* amorphous HfO2 with 6.7 OH per nm², surface Hf atom (bonded to 6 O, and to F of the adsorbate; 3.1 Å below the adsorbate-free surface's top heavy atom) beside intact adsorbed CF2, coverage 0.84 per nm²: r²SCAN on r²SCAN+rVV10 geometries (remark: one small patch, and a learned potential made the glass; partly dissociated, with a bond stretched by over 18%; at best metastable, as a reacted form is lower; a bond of the surface opens) ground-state QTAIM charge of Hf 2.65 e, Bader charge of Hf with the core hole (hole charge included) 2.80 e